Task: estimate the r2SCAN+rVV10 result for monolayer MoS2, after adsorbing 11.5 F per nm² (1.40 nm² cell) (remark: a rebuilt layer, which a real surface needn't reach; from a provisional projection; its electronic state is in doubt).
Answer: mean ICOHP of the intact back bonds to S before the modification (surface Mo bonded to 2 F of the added atoms) -3.46 eV and mean ICOHP of the intact back bonds to S after the modification (surface Mo bonded to 2 F of the added atoms) -3.99 eV